Simulation summary

monoclinic NiS₄Zr₂ [C2/m] / r²SCAN / formation energy from the elements -1.48 eV per atom
orthorhombic N₄₈TcW₂₃ [C222] / r2SCANh / formation energy from the elements -0.21 eV per atom
triclinic Bi₇In₈O₂₄Pr [P1] / r2SCANh / formation energy from the elements -1.66 eV per atom
hexagonal LaP₂Pt₂Sr [P6̄m2] / r²SCAN / formation energy from the elements -1.41 eV per atom